(0001)-oriented In₂N₅Zr₄ surface [P-3m1] by RPBE => H adsorption energy (RPBE) 0.88 eV
SnSe with Na impurities at 10^20.3 cm⁻³, grown at 700 °C under conditions corresponding to 1 on a scale from anion-poor (0) to anion-rich (1) by VASP (PBEsol) (remark: in holes, at the solubility limit) => doping limit in cm⁻³ (log10) 20.87
Ag2SiSe3 [P-1] by r2SCAN+rVV10 => volume per atom 22.5 Å3/atom
surface of H₃C–Si–O–Si(CH₂)–OH dimers by PBE => steric and strain contribution to the energy 1.22 eV per dimer, ionization energy 3.67 eV
Ca4LaO5 [I4/mmm] by r²SCAN => magnetic moment 0.00 μB/atom
Ga₂Lu [Imma] by PBEsol => magnetic moment 0.00 μB/atom
Au2Hg2Pb [I4/mmm], (112) surface by r²SCAN (remark: perhaps lowered by a distortion) => E_surf 0.40 J/m²
BrClHf [P-3m1] by DD-RSH-CAM with spin-orbit coupling => calculated energy gap 1.23 eV
CoTcTi₂ [Fm-3m] by r²SCAN => magnetic moment 0.00 μB/atom
Na2CdSiO4 [Pc] by HSE06 => calculated direct gap E_g^dir 4.27 eV
BiLiO₃ [C2/m], point defect Vac(O)⁰ by r²SCAN => M_tot(with vacancy) − M_tot(pristine) 0.00 Bohr magnetons
DyMgSi [Pnma] by r²SCAN => volume per atom 21.4 Å3/atom
NdRhSi [P213] by r²SCAN => volume per atom 21.0 Å3/atom
CuP₂ScZn [P3m1] by r2SCAN+rVV10 => E_form -0.83 eV/atom
BiBrCdO₂ [P2₁/m] by r2SCAN+rVV10 => volume per atom 19.7 Å3/atom
O₄PSb [P2₁/m] by r²SCAN => density 4.29 g/cm³, signed distance to the hull of all other phases (positive above) -71 meV/atom, cohesive energy 4.91 eV/atom; vs observed: density = 4.45 g/cm³ (X-ray density)
Pd₁₃Sb₂Sr₃ [P4/mmm] by r²SCAN => volume per atom 18.8 Å3/atom
AuInLu [P-62m] by r2SCAN+rVV10 => magnetic moment 0.00 μB/atom
(110)-oriented CsO₃Pa surface [Cmmm] by r2SCAN+rVV10 => valence band maximum below the vacuum level 4.45 eV
(100)-oriented I₄PbSn surface [C2/m] by r2SCAN+rVV10 => depth of the valence band maximum below the vacuum level in semilocal DFT 5.99 eV, E_vac − E_CBM (semilocal DFT) 3.77 eV
phenacite (Be₂O₄Si), point defect Vac(Si)⁰, silicon-rich environment by r²SCAN => formation energy E_f 14.35 eV
Ge with 50% Si, doped with 10^19.9 cm⁻³ Ga, grown at 900 °C by VASP (PBEsol) => common logarithm of the number of holes per cubic centimeter 19.90, log10 concentration at the solubility limit (at./cm³) 20.68, supersaturation in energy terms -0.366 eV
P₂RbRu₂ [I4/mmm] by PBE => calculated energy gap 0.00 eV
SiO2: α-quartz with 2 O removed, structure a41e7a by our DFT code (PBEsol) => energy difference ΔE with respect to the starting configuration -0.04 eV